Simulation summary

* CePtCu₄ (F4̄3m, No. 216): r²SCAN theoretical density 11.18 g/cm^3, decomposition energy (negative if stable) 56 meV atom⁻¹, cohesive energy per atom 4.55 eV atom⁻¹, Fermi-level density of states 0.85 per eV per atom
* V₃ReB₄ (Pmm2, No. 25): GGA-PBE bulk elastic modulus 297 GPa
* Na₂FeO₃ (Cmc2₁, No. 36): r²SCAN maximum altermagnetic spin splitting 0.11 eV, average altermagnetic spin splitting 0.018 eV, stabilization energy of the best altermagnetic state over the best non-altermagnetic state 1.9 meV per magnetic atom
* KAgC₂O₅ (C2/c, No. 15): r2SCANh theoretical bandgap 3.92 eV
* Rb₂CuAuCl₆ (C2/m, No. 12): HSEsol theoretical Eg^dir 1.62 eV, theoretical density 3.66 g/cm^3, decomposition energy (negative if stable) 39 meV atom⁻¹
* Pr₂Mo₂O₇ (I4₁/a, No. 88): r2SCAN+U volume per atom 13.4 Å³/atom
* Ni₃Rh₅Pt (Cmmm, No. 65): r²SCAN (remark: the magnetic order is undecided) maximum local moment m_max 0.88 μB, magnetisation μ0M 0.40 T, abs(P(EF)) 28 %, energy by which FM order is favored over the best competing order 1 meV per magnetic atom
* NiMn₂F₆ (P2/m, No. 10): r2SCAN+U volume per atom 12.3 Å³/atom